Q: What does PBEsol give for Cs4SnPb3Br12 [Im-3m] (remark: doubtful: the cell and its end members may not have kept one structure)?
A: The CsPbBr3–CsSnBr3 mixing energy (Pm-3m endmembers as reference) is 0.867 meV atom⁻¹.